Hg4STe3 (Pmm2) / Stillinger-Weber (force field) / shear modulus (VRH average) 15.08 GPa / Young's modulus (Voigt–Reuss–Hill average) 40.91 GPa / Hill-averaged Poisson ratio 0.356 / isotropic aggregate VP 2.889 km s⁻¹ / polycrystalline transverse sound velocity 1.366 km s⁻¹ / ΘD (elastic) 145.3 K
trigonal SrCaCdI₆ (No. 149) / rVV10 / shear modulus (VRH average) 7.15 GPa / Young's modulus (Voigt–Reuss–Hill average) 18.69 GPa / highest Γ-point phonon frequency of the simulation cell 176.0 cm-1 / ΔH_mix relative to Ca₂CdI₆ (P3̄1m) and Sr₂CdI₆ (P3̄1m) 1.329 meV atom⁻¹ / Hill-averaged Poisson ratio 0.306
monoclinic Sn₄PbGeS₂Te₄ (No. 8) / DFT (r2SCAN) / shear modulus (VRH average) 16.95 GPa / Young's modulus (Voigt–Reuss–Hill average) 42.21 GPa / highest Γ-point phonon frequency of the simulation cell 253.2 cm-1 / Hill-averaged Poisson ratio 0.245 / isotropic aggregate VP 2.876 km s⁻¹ / polycrystalline transverse sound velocity 1.670 km s⁻¹
L12 Pd₃Sn / DFT (PBEsol) / shear modulus (VRH average) 67.18 GPa / Young's modulus (Voigt–Reuss–Hill average) 179.2 GPa / C11 245.7 GPa / C12 146.2 GPa / C44 82.11 GPa / Hill-averaged Poisson ratio 0.334
orthorhombic Hg₅S₂Se₃ (No. 44) / DFT (PBEsol) / shear modulus (VRH average) 14.76 GPa / Young's modulus (Voigt–Reuss–Hill average) 40.60 GPa / Hill-averaged Poisson ratio 0.376 / isotropic aggregate VP 3.062 km s⁻¹ / polycrystalline transverse sound velocity 1.366 km s⁻¹ / ΘD (elastic) 152.2 K
rhombohedral ZnSiSe₃ (No. 148) / DFT (LDA) (remark: doubtful: it relaxed to a cell whose proportions differ from the given one's by over 8%) / shear modulus (VRH average) 24.22 GPa / Young's modulus (Voigt–Reuss–Hill average) 64.29 GPa / C11 162.7 GPa / C12 71.84 GPa / C13 28.63 GPa
AcRhH6 (R-3m) / PET-OMat-S+D3(BJ) (machine-learned potential) / shear modulus (VRH average) 42.20 GPa / Young's modulus (Voigt–Reuss–Hill average) 102.4 GPa / C11 142.7 GPa / C12 33.57 GPa / C13 30.95 GPa / C33 79.65 GPa
rhombohedral CdHgZn₃Se₅ (No. 160) / Stillinger-Weber (force field) / shear modulus (VRH average) 26.64 GPa / Young's modulus (Voigt–Reuss–Hill average) 69.75 GPa / C11 108.6 GPa / C12 46.48 GPa / C13 37.50 GPa / C33 91.62 GPa
trigonal AlSnTe₃ (No. 162) / rVV10 / shear modulus (VRH average) 7.98 GPa / Young's modulus (Voigt–Reuss–Hill average) 21.79 GPa / C11 72.28 GPa / C12 27.81 GPa / C13 10.27 GPa
triclinic SrCuAgGeS₃Se (No. 1) / DFT (PBEsol) / shear modulus (VRH average) 19.58 GPa / Young's modulus (Voigt–Reuss–Hill average) 52.12 GPa / highest Γ-point phonon frequency of the simulation cell 382.5 cm-1 / ΔH_mix relative to SrAg₂GeS₃Se (P1) and SrCu₂GeS₃Se (P1) 2.352 meV atom⁻¹ / Hill-averaged Poisson ratio 0.331 / isotropic aggregate VP 3.953 km s⁻¹
orthorhombic LaGaSe₂ (No. 31) / PET-OMat-S (machine-learned potential) / shear modulus (VRH average) 31.22 GPa / Young's modulus (Voigt–Reuss–Hill average) 78.49 GPa / Hill-averaged Poisson ratio 0.257 / isotropic aggregate VP 3.983 km s⁻¹ / polycrystalline transverse sound velocity 2.277 km s⁻¹ / ΘD (elastic) 256.7 K
tetragonal CsLiHgTe₂ (No. 119) / PET-MAD-S 1.6 (machine-learned potential) / shear modulus (VRH average) 12.09 GPa / Young's modulus (Voigt–Reuss–Hill average) 29.99 GPa / C11 45.04 GPa / C12 3.75 GPa / C13 11.20 GPa / C33 31.46 GPa
trigonal Ni₂CuAl₂ (No. 156) / PET-OMat-S (machine-learned potential) / shear modulus (VRH average) 51.16 GPa / Young's modulus (Voigt–Reuss–Hill average) 136.1 GPa / C11 209.4 GPa / C12 110.7 GPa / C13 76.53 GPa / C33 258.7 GPa
Au3CuAg2 (C2/m) / EAM (force field) / shear modulus (VRH average) 36.61 GPa / Young's modulus (Voigt–Reuss–Hill average) 101.5 GPa / highest Γ-point phonon frequency of the simulation cell 166.8 cm-1 / ΔH_mix relative to AuCu (P4/mmm) and AuAg (P4/mmm) 11.61 meV atom⁻¹ / Hill-averaged Poisson ratio 0.386 / isotropic aggregate VP 3.620 km s⁻¹
ScTiCuGa (P4mm) / MACE-MPA-0 (machine-learned potential) (remark: doubtful: it relaxed to a cell whose proportions differ from the given one's by over 8%) / shear modulus (VRH average) 37.34 GPa / Young's modulus (Voigt–Reuss–Hill average) 98.35 GPa / C11 132.8 GPa / C12 52.81 GPa / C13 83.05 GPa / C33 102.4 GPa
tetragonal W₂SiP (No. 99) / PET-OMat-S (machine-learned potential) / shear modulus (VRH average) 152.4 GPa / Young's modulus (Voigt–Reuss–Hill average) 374.4 GPa / C11 376.3 GPa / C12 166.5 GPa / C13 139.9 GPa / C33 422.9 GPa